perturbation theory (r2SCAN) gives In2Ga2SiTe4 (C2) (temperature: 600, bands: hse06, carriers: electrons, doping: 19) an electronic contribution to the dielectric constant as entered in AMSET of 10.0.

perturbation theory (r2SCAN+U) gives 2H-NiBaO₃ (P6₃/mmc) (temperature: 600, bands: hse06, carriers: electrons, doping: 19) an electronic contribution to the dielectric constant as entered in AMSET of 5.5.

perturbation theory (r2SCAN) predicts that BaNb2Te4 (Pbcm) (temperature: 600, bands: hse06, carriers: holes, doping: 19) has an electronic contribution to the dielectric constant as entered in AMSET of 13.7.

perturbation theory (r2SCAN+U) predicts that delafossite RhCuO₂ (temperature: 600, bands: hse06, carriers: holes, doping: 19) has an electronic contribution to the dielectric constant as entered in AMSET of 8.7.